Simulation summary

At the DFT (r2SCAN) level, a V_O defect in the vicinity of the interface between HfO$_2$/SiO$_2$ and Si$_{0.75}$Ge$_{0.25}$(001) coherently strained to Si (2.6 Å into the amorphous SiO2 from interface 1, the upper (001) face of Si0.75Ge0.25 against SiO2, total charge 0, reaction: among the atoms of Si-Si + HF, a step that breaks F-H and forms Hf-O, O-Hf, Si-H and Si-F) (remark: one path at one site in one model; not checked against measurements) shows an energy change from the isolated neutral site and gaseous HF to the final state of -3.54 eV.